Calculated properties

Crystal, Symmetry, Functional, Remark, Magnetic moment [μB/atom]
Na15CuMo8O32, "R-3m, #166", r2SCAN meta-GGA, -, 0.00
Zr3Sb, "I-4, #82", r2SCAN meta-GGA, -, 0.00
NiRhBi4, "P2/m, #10", r2SCAN+rVV10, -, 0.00
Ca6Y2O9, "P-31m, #162", r2SCAN meta-GGA, -, 0.00
Cd3Al2F12, "Ia-3d, #230", r2SCAN+rVV10, -, 0.00
DyPaO4, "I41/a, #88", r2SCAN meta-GGA, 4f moments left out, 0.00
LaAlBr6, "C2/c, #15", r2SCAN meta-GGA, -, 0.00
Sr19In13, P4/m, r2SCAN meta-GGA, the magnetic order is undecided, 0.03